Computed values

1. TaMn3Pt12 (P4/mmm): DFT-r2SCAN shear modulus μ 96 GPa, Young's modulus (Y) 254 GPa
2. NaC3ON3 (Pbca): r2SCAN+rVV10 shear modulus μ 5 GPa, Young's modulus (Y) 13 GPa
3. In2ZrSe3 (P21/m): r2SCAN+rVV10 shear modulus μ 12 GPa, Young's modulus (Y) 31 GPa
4. LiMn2Ni9 (P4/mmm): DFT-r2SCAN shear modulus μ 85 GPa, Young's modulus (Y) 219 GPa
5. Li4OI2 (I4/mmm): r2SCAN+rVV10 shear modulus μ 18 GPa, Young's modulus (Y) 43 GPa
6. Sc2TiO5 (Cmc21): r2SCAN+rVV10 shear modulus μ 71 GPa, Young's modulus (Y) 187 GPa
7. Th3Ni3Sn4 (I-43d): DFT-r2SCAN shear modulus μ 35 GPa, Young's modulus (Y) 93 GPa
8. BiIn4Se3 (I4/mmm): r2SCAN+rVV10 shear modulus μ 24 GPa, Young's modulus (Y) 64 GPa
9. LaGaSe2 (Pm): r2SCAN+rVV10 shear modulus μ 40 GPa, Young's modulus (Y) 100 GPa
10. Y4Pb2C (I4/mmm): DFT-r2SCAN shear modulus μ 45 GPa, Young's modulus (Y) 112 GPa
11. CaYO2(O2) (Cm): r2SCAN+rVV10 shear modulus μ 23 GPa, Young's modulus (Y) 64 GPa
12. Zr26FeP27 (Fm-3m): DFT-PBEsol shear modulus μ 80 GPa, Young's modulus (Y) 202 GPa
13. ThSn2 (Cmcm): DFT-r2SCAN shear modulus μ 43 GPa, Young's modulus (Y) 108 GPa
14. Ti3VO8 (C222): r2SCAN+U+rVV10 shear modulus μ 52 GPa, Young's modulus (Y) 139 GPa
15. PtGaSe (Pca2_1): DFT-r2SCAN shear modulus μ 22 GPa, Young's modulus (Y) 62 GPa
16. Cu7Al (Fm-3m): DFT-r2SCAN shear modulus μ 56 GPa, Young's modulus (Y) 150 GPa
17. Ni5ZrO4(BO3)2 (Pnma): r2SCAN+U shear modulus μ 78 GPa, Young's modulus (Y) 205 GPa
18. YNbSi (P4/nmm): DFT-r2SCAN shear modulus μ 55 GPa, Young's modulus (Y) 141 GPa
19. Ag2SiS3 (Cmc2_1): r2SCAN+rVV10 shear modulus μ 14 GPa, Young's modulus (Y) 38 GPa
20. Sr2MgN2 (I4/mmm): DFT-r2SCAN shear modulus μ 33 GPa, Young's modulus (Y) 84 GPa
21. cesium dinitramide (Pca2_1): DFT-r2SCAN shear modulus μ 6 GPa, Young's modulus (Y) 16 GPa
22. RhHf7O16 (P1): DFT-r2SCAN shear modulus μ 87 GPa, Young's modulus (Y) 215 GPa
23. CoRh2Se4 (C2/m): DFT-r2SCAN shear modulus μ 42 GPa, Young's modulus (Y) 108 GPa
24. Bi16Mg7InO48 (Fmmm): DFT-r2SCAN shear modulus μ 69 GPa, Young's modulus (Y) 179 GPa